Computed values

formula & system & method & isotropic HFCC for ¹³C [MHz] & dipolar ¹³C hyperfine coupling constant T (A∥ = a_iso + 2T) [MHz] & integrated spin magnetization in the atom's Voronoi volume [electrons] \\
\hline
4H-SiC & O in an interstitial position adjacent to C-site Cl (O(i)–Cl(C)), 4H polytype, charge 0, spin 1/2, on the quasi-cubic site of C, about Cs symmetry, nucleus: C with 4 Si at 1.87 to 1.89 Å, 4.34 Å from the atom with the most spin, mean of 2 alike & PBEsol on HSE06 geometries & 34.1 & 0.94 & 0.014 \\
cubic diamond (C) & H in an interstitial position adjacent to a C vacancy (H(i)–V(C)), charge -2, spin 1/2, about Cs symmetry, nucleus: C with 4 C at 1.53 to 1.55 Å, 2.43 Å from the atom with the most spin, mean of 4 alike & PBEsol on HSE06 geometries & 19.9 & 2.55 & 0.021 \\